Task: estimate the r2SCAN+D3(BJ) result for C18H12N2S2 (C2, no. 5).
Answer: electron effective mass m* 2.80 m_e

Task: estimate the GGA-PBEsol result for GaAl2P3 (Cc, no. 9) (+2% uniaxial strain along [100], other dimensions held).
Answer: electron effective mass m* 0.34 m_e